DFT results

ordered PtPdGe0.5Si1.5 (Pm), sheared by +3% between the [100] and [010] axes by MACE-MPA-0 (machine-learned potential) => strain energy 2.637 meV atom⁻¹, τ_shear 1.827 GPa